DFT results

| formula | space group | method | remark | result |
|---|---|---|---|---|
| monoclinic RbAgCuF5 | C2/c | r2SCAN+rVV10 | - | formation energy per atom -2.00 eV per atom |
| rhombohedral KCuTi2Se4 | R-3m | r2SCAN+rVV10 | the magnetic order is undecided | largest atom-resolved magnetic moment 0.82 μB; spontaneous magnetization 0.00 T; spin polarization ratio at the Fermi energy (absolute value) 0.0 %; energy advantage of parallel spin alignment over the best alternative arrangement 0.0 meV per magnetic atom |